Calculations on ordered Sn0.25Si0.25Ge0.5 (R3m, rhombohedral) (+1.6% [0001] uniaxial strain, lateral dimensions fixed) with GGA-PBE yield a calculated electronic band gap of 0.00 eV.
With GGA-PBE, we obtain for cobalt indium lead sulfide (Co3InPbS2) (R-3m, rhombohedral) (-3% (0001) biaxial strain) a calculated electronic band gap of 0.17 eV.
Calculations on Si8C5Ge3 (Cm, monoclinic) (uniaxial strain ∥ [001]: +2.4%) with PW91 yield a calculated electronic band gap of 0.00 eV.
With GGA-PBE, we obtain for ordered LiCl0.5Br0.5 (R-3m, rhombohedral) (under +2.25% shear between [1-100] and [0001]) a calculated electronic band gap of 5.00 eV.